the gas-phase dissociative electron attachment e⁻ + ZnCl(OH) → ZnCl + OH⁻; PBE0-D3(BJ)//ωB97X-D3(BJ) (remark: not checked against measurements); thermodynamic threshold energy at 0 K: 2.39 eV
the gas-phase dissociative electron attachment e⁻ + InFCl2 → InFCl⁻ + Cl; PBE0-D3(BJ)//ωB97X-D3(BJ) (remark: not checked against measurements); thermodynamic threshold energy at 0 K: 0.41 eV
dipolar dissociation (DD) channel e⁻ + SnF3 → F⁻ + [SnF2]⁺ + e⁻ (gas phase); CCSD(T)//ωB97X-D3(BJ) (remark: not checked against measurements); thermodynamic threshold energy at 0 K: 10.38 eV
gas-phase dissociative electron attachment e⁻ + Re(O)Me → ReMe + O⁻; ωB97M-V//ωB97X-D3(BJ) (remark: not checked against measurements; includes a large, rough spin-orbit shift); thermodynamic threshold energy at 0 K: 4.84 eV